Calculated properties

| crystal | symmetry | case | theory | remark | substitutional energy [eV] |
|---|---|---|---|---|---|
| In3Al5P6As2 | Pm | Pb-on-In substitution (Pb_In) (site 2 of 3), 1 out of 6 | DFT (PBEsol) | - | 1.5 |
| SrZn3Sb3 | R-3 | Pb substituting for Sb, 1 in 12 | mBEEF | doubtful: it includes the strain energy of another functional's geometry | 0.8 |
| Mg2PtGaO6 | R3 | Cd substituting for Ga, 1 in 4 | HSE06 hybrid DFT | - | 4.0 |
| SrHfO3 | R-3c | Nb-on-Hf substitution (Nb_Hf), 1 out of 6 | r2SCAN+D3(BJ) | doubtful: it includes the strain energy of another functional's geometry | 3.3 |
| Cd5ZnSe5Te | P1 | Cl-on-Se substitution (Cl_Se) (site 2 of 5), 1 out of 10 | r2SCAN meta-GGA | - | 0.8 |
| Ca2Pt4ZnSi3 | P-4m2 | Ag-on-Pt substitution (Ag_Pt) (site 2 of 3), 1 out of 16 | optB88-vdW | doubtful: it includes the strain energy of another functional's geometry | 1.6 |
| WC-type ZrTe | - | Cl-on-Te substitution (Cl_Te), 1 out of 18 | r2SCAN meta-GGA | - | 0.7 |
| Li2B2S5 | Cmcm | Si-on-B substitution (Si_B), 1 out of 8 | PET-OMat-S (machine-learned potential) | - | 0.6 |
| CrO2F2 | P21/c | Se substituting for O (site 1 of 2), 1 in 16 | HSE06 hybrid DFT | doubtful: it includes the strain energy of another functional's geometry | 2.2 |
| YB6 | Pm-3m | Sb substituting for Y, 1 in 8 | r2SCAN meta-GGA | - | 7.3 |
| Cu3NbS2Te2 | Cmm2 | Cl-on-Te substitution (Cl_Te), 1 out of 8 | HSE06 hybrid DFT | doubtful: it includes the strain energy of another functional's geometry | 0.3 |
| Ag2Cu3Al8 | Cmmm | In-on-Ag substitution (In_Ag), 1 out of 4 | r2SCAN+D3(BJ)-ATM | - | 1.3 |
| Y2ScIn3Se6 | C2/m | Tl-on-In substitution (Tl_In) (site 2 of 2), 1 out of 12 | MS1 | doubtful: it includes the strain energy of another functional's geometry | -0.4 |
| MgAg2SiSSe3 | Cm | Cl-on-Se substitution (Cl_Se) (site 1 of 2), 1 out of 12 | HSE06 hybrid DFT | - | 0.5 |
| Mg2NiGa8 | Cmmm | Pb-on-Ga substitution (Pb_Ga) (site 2 of 3), 1 out of 24 | HSE06 hybrid DFT | doubtful: it includes the strain energy of another functional's geometry | 0.6 |
| TiSi2 | P3212 | Ta substituting for Ti, 1 in 9 | r2SCAN+rVV10 | - | 0.0 |
| Fe2GeSi | P4/mmm | Al-on-Si substitution (Al_Si), 1 out of 8 | TM | doubtful: it includes the strain energy of another functional's geometry | 0.0 |
| monoclinic Pt3Si | - | Ni-on-Pt substitution (Ni_Pt) (site 1 of 3), 1 out of 24 | GAM | doubtful: it includes the strain energy of another functional's geometry | 0.0 |
| B1 ZrN | - | Ag-on-Zr substitution (Ag_Zr), 1 out of 27 | r2SCAN+SOC | - | 5.0 |
| Sc3FeSi3 | C2/m | Ni substituting for Fe, 1 in 6 | PET-OMat-S (machine-learned potential) | - | -0.4 |
| Sb2CrS6 | P-1 | Se-on-S substitution (Se_S) (next to 1 Cr and 2 Sb), 1 out of 24 | DFT-LDA | doubtful: it includes the strain energy of another functional's geometry | 0.3 |
| cubic BAs | - | Sb-on-B substitution (Sb_B), 1 out of 27 | HSE06 hybrid DFT | doubtful: it includes the strain energy of another functional's geometry | 6.1 |
| wolframite InTaO4 | P2/c | Pt substituting for Ta, 1 in 4 | PET-OMat-S (machine-learned potential) | - | 9.5 |
| CuIn | P63/mmc | Sn-on-In substitution (Sn_In), 1 out of 12 | r2SCAN meta-GGA | - | 0.2 |